Calculated properties

Sr$_{2}$CoO$_{3}$ (Immm) was studied in r²SCAN+rVV10, where its E$_{f}$ equals -2.45 eV atom⁻¹.